| Compound | Space group | Functional | E$_{f}$ [eV/atom] |
|---|---|---|---|
| lithium cadmium germanide (Li$_{2}$CdGe) | F$\bar{4}$3m | r²SCAN | -0.32 |
| 12R-AlLiK$_{2}$F$_{6}$ | - | r2SCAN+rVV10 | -3.53 |
| CuMgVO4 | Cmcm | r²SCAN | -2.28 |
| SrSbSe$_{2}$Br | P2$_{1}$2$_{1}$2$_{1}$ | r2SCAN+rVV10 | -1.24 |
| CaPd3P | Aea2 | r²SCAN | -0.85 |
| cesium copper sulfide (CsCu$_{3}$S$_{2}$) | P$\bar{3}$m1 | HSE | -0.69 |
| H5O2F | P21 | r²SCAN | -1.21 |
| terbium nickel silicide (TbNiSi$_{3}$) | Cmmm | r²SCAN | -0.72 |